Calculated properties

Mn4NbZr(10-10) surface (P-3m1), thickness t = 8.3 Å by DFT (PBEsol) (remark: doubtful) => surface energy per unit area 2.8 J m⁻²